crystal & system & functional & result \\
\hline
gaseous WO(NMe2) & name: (dimethylamido)oxotungsten & ωB97M-V without VV10//ωB97X-D3(BJ) & permanent electric dipole moment 4.76 D \\
isolated neutral Ca–Xe diatomic system & lowest electronic state found, positive if the Xe end is positive & scalar-relativistic r²SCAN & μ at 0.6 Å separation -4.40 D; μ at 0.7 Å separation -2.40 D; μ at 0.8 Å separation -1.75 D; μ at 0.9 Å separation -1.75 D; μ at 1 Å separation -1.40 D; μ at 1.1 Å separation 1.13 D \\